First-principles data

the formation of neutral [Au(NH2OH)(OH)] and H⁺ from the [Au(NH2OH)(H2O)]⁺ cation in water (ligand, in any protonation state: hydroxylamine) was studied in PBE0-D3(BJ)/SMD//B3LYP-D4 with no outer waters and a literature proton hydration energy (remark: the same calculation in ωB97M-V/SMD missed its lab check; the method's mean absolute error on like measurements is 4.1 log units), where its pKa at 25 °C equals 3.6. Within LC-ωPBE-D3(BJ)/SMD//B3LYP-D4 with no outer waters and a literature proton hydration energy, the aqueous equilibrium [Ag(C3H2O4)(H2O)2]⁻ ⇌ [Ag(C3H2O4)(OH)]²⁻ + H2O + H⁺ (ligand, in any protonation state: malonate) (remark: the same calculation in ωB97M-V/SMD missed its lab check; the method's mean absolute error on like measurements is 4.1 log units) is found to have a pKa at 25 °C of 13.0. Within r2SCAN-D4/SMD//B3LYP-D4 with 12 explicit outer waters, [Zr(C3H3O4)(OH)(H2O)4]2+ = [Zr(C3H2O4)(OH)(H2O)4]+ + H+ (aqueous) (ligand, in any protonation state: malonate) (remark: the same calculation in ωB97M-V/SMD missed its lab check; the method's mean absolute error on like measurements is 2.6 log units) is found to have a pKa at 25 °C of -1.9. Within r2SCAN-D4/SMD//B3LYP-D4 with no outer waters and a literature proton hydration energy, the dissociation of [Zr(HPO4)(H2PO4)(OH)(H2O)4] into [Zr(HPO4)2(OH)(H2O)2]⁻, H⁺ and 2 H2O in water (ligand, in any protonation state: phosphate) (remark: the same calculation in ωB97M-V/SMD missed its lab check; the method's mean absolute error on like measurements is 4.0 log units) is found to have a pKa at 25 °C of 0.6. the acid dissociation [La(C6H6O7)(H2O)7]⁺(aq) ⇌ [La(C6H5O7)(H2O)6](aq) + H2O + H⁺(aq) (ligand, in any protonation state: citrate) was studied in ωB97M-V/SMD//B3LYP-D4 with 12 explicit outer waters (remark: this method missed its lab check; the method's mean absolute error on like measurements is 1.6 log units), where its pKa at 25 °C equals -0.3 and its standard Gibbs energy of reaction at 25 °C equals -1.7 kJ/mol. the dissociation of [Te(C6H5O7)(OH)4]⁻ into [TeO(C6H5O7)(OH)3]²⁻ and H⁺ in water (ligand, in any protonation state: citrate) was studied in LC-ωPBE-D3(BJ)/SMD//B3LYP-D4 with no outer waters and a literature proton hydration energy (remark: the same calculation in ωB97M-V/SMD missed its lab check; the method's mean absolute error on like measurements is 4.1 log units), where its pKa at 25 °C equals 5.0. Within ωB97M-V/SMD//B3LYP-D4 with 12 explicit outer waters plus a DLPNO-CCSD(T) correction found without them, the conversion of aqueous [In(C2HO4)(H2O)5]²⁺ to [In(C2O4)(H2O)4]⁺ and H⁺ accompanied by loss of one H2O (ligand, in any protonation state: oxalate) (remark: the same calculation in ωB97M-V/SMD missed its lab check; the method's mean absolute error on like measurements is 1.9 log units) is found to have a pKa at 25 °C of -4.2. Within ωB97M-V/SMD//B3LYP-D4 with no outer waters and a literature proton hydration energy, the aqueous equilibrium [Ce(NO3)(H2O)7]²⁺ ⇌ [Ce(NO3)(OH)(H2O)6]⁺ + H⁺ (ligand, in any protonation state: nitrate) (remark: this method missed its lab check; the method's mean absolute error on like measurements is 4.1 log units) is found to have a pKa at 25 °C of 6.3 and a standard Gibbs energy of reaction at 25 °C of 35.9 kJ/mol.